First-principles data

| crystal | space group | system | method | remark | result |
|---|---|---|---|---|---|
| aluminum arsenide | F-43m | substitutional Mn on the Al site at the Al-core 90° Shockley partial, Burgers vector 1/6⟨112⟩, line along ⟨110⟩, glide plane (111), core structure: glide set, with the double-period reconstruction, one defect per 16.1 Å of line | r2SCAN | not checked against measurements | transition level above the bulk valence band (+1/0, in the bulk) 0.06 eV; transition level above the bulk valence band (0/-1, in the bulk) 0.38 eV |
| aluminum nitride | P63mc | titanium on the aluminum site at the undissociated basal-plane screw dislocation, Burgers vector 1/3⟨11-20⟩, line along ⟨11-20⟩, core structure: shuffle set, in the middle of a six-membered ring, one defect per 12.4 Å of line | r2SCAN | not checked against measurements | transition level above the bulk valence band (+1/0, at the core) 2.54 eV; transition level above the bulk valence band (0/-1, at the core) 3.81 eV; transition level above the bulk valence band (+1/0, in the bulk) 3.24 eV; transition level above the bulk valence band (0/-1, in the bulk) 4.38 eV |
| indium phosphide | F-43m | O_P at the P core of the perfect 60° dislocation, Burgers vector 1/2⟨110⟩, line along ⟨110⟩, glide plane (111), core structure: glide set, with a 5/7 ring and a single period, one defect per 16.7 Å of line | r2SCAN | not checked against measurements | transition level above the bulk valence band (+1/0, in the bulk) 0.87 eV |
| silicon | Fd-3m | Ag_Si at the 90° Shockley partial, Burgers vector 1/6⟨112⟩, line along ⟨110⟩, glide plane (111), core structure: glide set, with the double-period reconstruction, one defect per 15.4 Å of line | r2SCAN | not checked against measurements | transition level above the bulk valence band (+1/0, at the core) 0.12 eV; transition level above the bulk valence band (0/-1, at the core) 0.18 eV; transition level above the bulk valence band (+1/0, in the bulk) 0.08 eV; transition level above the bulk valence band (0/-1, in the bulk) 0.55 eV |
| gallium antimonide | F-43m | missing gallium atom at the antimony-terminated core of the 90° Shockley partial, Burgers vector 1/6⟨112⟩, line along ⟨110⟩, glide plane (111), core structure: glide set, with the double-period reconstruction, one defect per 17.3 Å of line | r2SCAN | not checked against measurements | transition level above the bulk valence band (0/-1, in the bulk) 0.06 eV; transition level above the bulk valence band (-1/-2, in the bulk) 0.15 eV; transition level above the bulk valence band (-2/-3, in the bulk) 0.28 eV |
| SiC | P63mc | Ge on Si's site at the C core of the basal 30° Shockley partial, 4H polytype, Burgers vector 1/3⟨1-100⟩, line along ⟨11-20⟩, glide plane (0001), core structure: glide set, with its core atoms paired along the line, one defect per 12.3 Å of line | r2SCAN | not checked against measurements | transition level above the bulk valence band (0/-1, at the core) 1.74 eV |
| GaN | P63mc | F on N's site at the perfect basal screw dislocation, Burgers vector 1/3⟨11-20⟩, line along ⟨11-20⟩, core structure: shuffle set, in the middle of a six-membered ring, one defect per 12.7 Å of line | r2SCAN | not checked against measurements | transition level above the bulk valence band (+2/0, at the core) 1.50 eV; transition level above the bulk valence band (+2/0, in the bulk) 2.11 eV |
| gallium arsenide | F-43m | Au_Ga at the Ga core of the perfect 60° dislocation, Burgers vector 1/2⟨110⟩, line along ⟨110⟩, glide plane (111), core structure: glide set, with a 5/7 ring and a single period, one defect per 16.0 Å of line | HSE06 on r2SCAN geometries | not checked against measurements; includes the potential of a charged line, which depends on the cell | transition level above the bulk valence band (0/-2, at the core) 0.63 eV |